| Compound | Space group | Theory | Result |
|---|---|---|---|
| SrAu<sub>4</sub>Ga<sub>2</sub>Al | R-3m, #166 | r²SCAN | nearest neighbours (Au–Ga) 2.57 Å; nearest neighbours (Au–Al) 2.62 Å; nearest neighbours (Sr–Au) 3.32 Å |
| PbNb2O6 | R3 | r²SCAN | hole mass (in the ab plane) 14 m_e; hole mass (along c) 0.88 m_e |
| CaLaPd<sub>5</sub>As<sub>2</sub> | P4/mmm, #123 | r²SCAN | field gradient Vzz (Ca) 0.82 ×10²¹ V/m²; field gradient's asymmetry (Ca) 0.00; quadrupole coupling size (Ca) 0.807 MHz; highest NQR line (Ca) 0.173 MHz; field gradient Vzz (La) -4.95 ×10²¹ V/m²; field gradient's asymmetry (La) 0.00 |
| LaPdSn<sub>5</sub> | P4/mmm, #123 | r²SCAN | width of hyperbolic range 0.00 eV; mean interband ε2 from 800 to 2500 nm 65 |
| Cs<sub>2</sub>Cu<sub>2</sub>PaS<sub>4</sub> | C2/m, #12 | r²SCAN+rVV10 | electron density of states mass 2.8 m_e; effective density of conduction states at 300 K 1.2e+20 per cm³; distance to the next conduction band of its spin 0.07 eV; hole mass 0.89 m_e; hole density of states mass 1.4 m_e; effective density of valence states at 300 K 4.3e+19 per cm³ |
| CaFeF<sub>4</sub> | I4/mcm, #140 | r²SCAN+U | formation energy -3.35 eV per atom |
| Li13Si4 | Pbam | r²SCAN | permittivity at 633 nm (ε1) 11; permittivity at 633 nm (ε2) 9.7 |
| ErU2O2S3 | I4/mmm | r²SCAN | sizes of spin moments without 4f moments (with spin-orbit coupling, U) 1.92 μB; net spin moment without 4f moments (with spin-orbit coupling) 4.58 μB per formula unit |
| BaMg<sub>3</sub>Zn<sub>2</sub> | P6/mmm, #191 | r²SCAN | absorption of a small sphere in water (400 to 700 nm) 20 μm²/μm³; absorption of a small sphere in water (700 to 1350 nm) 3.2 μm²/μm³ |
| MgAu4ZnAl2 | R-3m | r²SCAN | permittivity at 633 nm (ε1) -22; permittivity at 633 nm (ε2) 25 |
| Au2P7 | C2/m | r²SCAN | electron density of states mass 2.1 m_e; effective density of conduction states at 300 K 7.9e+19 per cm³; distance to the next conduction band 0.05 eV; hole mass 0.44 m_e; hole density of states mass 0.50 m_e; effective density of valence states at 300 K 8.8e+18 per cm³ |
| C<sub>20</sub>H<sub>24</sub>N<sub>2</sub>O<sub>10</sub> | P-1, #2 | r²SCAN+rVV10 | hole mass (along a) 0.83 m_e; hole mass (along b) 12 m_e |
| Rb<sub>2</sub>Sn(PO<sub>4</sub>)<sub>2</sub> | P-3, #147 | r²SCAN | elastic constant (C11) 87.1 GPa; elastic constant (C12) 15.3 GPa; elastic constant (C13) 32.6 GPa; elastic constant (C33) 91.4 GPa; elastic constant (C44) 14.7 GPa; elastic constant (C14) 3.4 GPa |
| BaMg<sub>2</sub>Ge | P4/nmm, #129 | r²SCAN | field gradient Vzz (Ba) 9.18 ×10²¹ V/m²; field gradient's asymmetry (Ba) 0.00; quadrupole coupling size (Ba) 52.4 MHz; highest NQR line (Ba) 26.2 MHz; field gradient Vzz (Ge) 7.28 ×10²¹ V/m²; field gradient's asymmetry (Ge) 0.00 |
| ZrRh5Ga4 | P4/mmm | r²SCAN | electrons per atom (filled shells, Zr 4d) 2.9; band centre from the Fermi level (filled shells, Zr 4d) -2.49 eV; electrons per atom (filled shells, Rh 4d) 8.4; band centre from the Fermi level (filled shells, Rh 4d) -3.02 eV; electrons per atom (filled shells, Ga 4s) 1.0; band centre from the Fermi level (filled shells, Ga 4s) -8.06 eV |
| YFe | P6<sub>3</sub>/mmc, #194 | r²SCAN+rVV10 | volume 22.9 Å³ per atom |
| monoclinic Ca5PuN4 | C2/m | HSE06 | calculated least direct gap 0.98 eV |
| SrPd<sub>2</sub>Zn<sub>2</sub> | I4/mmm, #139 | r²SCAN | permittivity at 633 nm (ε1) -10; permittivity at 633 nm (ε2) 9.7 |
| TlGeRuO<sub>6</sub> | P312, #149 | r²SCAN | distance to the next valence band of its spin 0.21 eV |
| LaMg3P3 | P63/mmc | r²SCAN | mean Bader charge (La) 1.72 e; mean Bader charge (Mg) 1.62 e; mean Bader charge (P) -2.19 e |
| Hg<sub>2</sub>SnCl<sub>6</sub> | C2/c, #15 | r²SCAN+rVV10 | field gradient Vzz (Sn) -10.7 ×10²¹ V/m²; field gradient's asymmetry (Sn) 0.15 |
| RuPdZnGa | Pmmm, #47 | r²SCAN | electrons per atom (filled shells, Ru 4d) 7.7; band centre from the Fermi level (filled shells, Ru 4d) -1.87 eV; electrons per atom (filled shells, Pd 4d) 9.4; band centre from the Fermi level (filled shells, Pd 4d) -3.34 eV; electrons per atom (filled shells, Zn 3d) 10; band centre from the Fermi level (filled shells, Zn 3d) -7.08 eV |
| Sr<sub>4</sub>SnBi | P4/mmm, #123 | r²SCAN | states at Fermi level with spin-orbit coupling 0.41 per eV per atom |
| Rb<sub>2</sub>MnBrCl<sub>5</sub> | I4mm, #107 | r²SCAN+U+rVV10 | mean Bader charge (Rb) 0.87 e; mean Bader charge (Mn) 1.62 e; mean Bader charge (Br) -0.47 e; mean Bader charge (Cl) -0.58 e |
| Ba<sub>6</sub>AgSe<sub>2</sub>I<sub>3</sub> | C2/m, #12 | r²SCAN+rVV10 | formation energy -1.63 eV per atom |
| Cs<sub>5</sub>SiP<sub>3</sub> | Pnma, #62 | r²SCAN+rVV10 | gap slope with pressure 20.3 meV/GPa; calculated gap slope with log volume -0.38 eV; calculated least direct gap slope with log volume -0.75 eV; hydrostatic bulk modulus 18.6 GPa |
| Ca<sub>2</sub>NiSbO<sub>6</sub> | P-1, #2 | r²SCAN+U | elastic constant (C24) 0.4 GPa; elastic constant (C25) -2.0 GPa; elastic constant (C26) -18.5 GPa; elastic constant (C34) -8.7 GPa; elastic constant (C35) -1.2 GPa; elastic constant (C36) 4.1 GPa |
| Sr<sub>2</sub>Rh<sub>4</sub>Sn<sub>3</sub>Ge | P-4m2, #115 | r²SCAN | colour CIELAB (L*) 79; colour CIELAB (a*) 0.00; colour CIELAB (b*) 7; colour CIELAB (C*) 7 |
| CrRh3Se4 | P-43m | r²SCAN | nearest neighbours (Cr–Se) 2.38 Å; nearest neighbours (Rh–Se) 2.41 Å |
| C<sub>12</sub>H<sub>14</sub>Cl<sub>2</sub>N<sub>2</sub>O<sub>2</sub> | C2/c, #15 | r²SCAN+rVV10 shifted to the HSE06 gap | onset of direct absorption at 1 per μm 5.19 eV; calculated onset above band gap 0.14 eV; onset of direct absorption at 10 per μm 5.22 eV; direct absorption at 589 nm 0.00 per μm; efficiency of an ideal solar cell 0.5 μm thick by direct absorption 0.0 % |
| Ba<sub>2</sub>MnZn<sub>2</sub>As<sub>2</sub>O<sub>2</sub> | I4/mmm, #139 | r²SCAN | states at the Fermi level per eV per atom of its element (Ba 5d) 0.026; states at the Fermi level per eV per atom of its element (Mn 3d) 0.10; states at the Fermi level per eV per atom of its element (Zn 3d) 0.001; states at the Fermi level per eV per atom of its element (As 4s) 0.001; states at the Fermi level per eV per atom of its element (As 4p) 0.012; states at the Fermi level per eV per atom of its element (O 2p) 0.050 |
| tetragonal K2PtCl4 (potassium platinum chloride) | No. 123 | r²SCAN+rVV10 | electron effective mass 0.89 electron masses |